{"compound": "wurtzite AlN", "space_group": "P63mc", "system": "Si on Al's site next to Ti on Al's site, charge -1, spin 3/2, about C1 symmetry, nucleus: Al with 4 N at 1.89 to 1.96 Å, 2.87 Å from the atom with the most spin", "method": "r²SCAN on HSE06 geometries", "remark": "the isotropic part lacks core polarization", "isotropic component of the aluminum-27 hyperfine interaction [MHz]": 14.1, "²⁷Al anisotropic hyperfine constant b (A∥ = a + 2b) [MHz]": 3.93}